DFT results

At the SCAN level, AsSe (space group P21/c) shows a hole effective mass (harmonic mean over directions) of 0.808 mₑ.
According to HSE06+D3, C<sub>5</sub>H<sub>4</sub>N<sub>2</sub>O<sub>3</sub>Te<sub>2</sub> (space group P-1, triclinic) has a calculated minimum direct band gap of 2.910 eV.
At the r2SCAN level, AuAlSe<sub>2</sub> (space group R-3m, rhombohedral) shows an elastic constant C<sub>13</sub> of 40.82 GPa, an elastic constant C<sub>33</sub> of 282.3 GPa, an elastic constant C<sub>44</sub> of 7.87 GPa and a ν<sub>VRH</sub> of 0.352.
At the PBEsol level, ScNi2Zn (space group P4/mmm) (on the lattice of TiNi2Zn) shows an elastic constant C<sub>13</sub> of 164.4 GPa, an elastic constant C<sub>33</sub> of 252.3 GPa, an elastic constant C<sub>44</sub> of 82.28 GPa and a ν<sub>VRH</sub> of 0.381.